Calculated properties

crystal & symmetry & system & theory & result \\
\hline
RuNi$_7$ & Fm$\bar{3}$m & Pt dopant on a Ru site, 1 in 4 & DFT-r2SCAN & lattice constant a 7.090 Å; mean distance from the doped site to its 12 nearest neighbours 2.527 Å; change in volume per atom 0.260 % \\
AgCrTiS$_4$ & I2$_1$2$_1$2$_1$ & Te dopant on a S site (next to 1 Ag, 2 Cr and 1 Ti), 1 in 16 & DFT-PBEsol & net spin moment of the cell 12 μB; largest spin moment on one atom 2.659 μB \\
Pt$_6$SnPb & P4/mmm & - & DFT-PBEsol & calculated band gap 0.0 eV \\
La$_4$Rh & I4$_1$/amd & - & r2SCAN+SOC & density of states within about 0.4 eV of the Fermi level 1.153 states/eV per atom \\